First-principles data

OH-terminated α-cristobalite SiO2(101) bearing 4.9 single Si–OH groups per square nanometer, surface O atom (bonded to Si, and to Zr of the adsorbate; 0.4 Å below the adsorbate-free surface's top heavy atom) beside the adsorbed product of the step O-H* + Zr(NMe2)4 → O-Zr(NMe2)3* + HNMe2, θ = 0.61 nm⁻² by HSE06 ΔSCF on r2SCAN+rVV10 geometries (remark: its lab check passed, but had no case like this; the product may have lower forms) -> O 1s core-level binding energy (CLBE, from the surface's pre-adsorption vacuum level, aligned to one measured peak) 536.22 eV, XPS chemical shift of O 1s from the substrate component -1.73 eV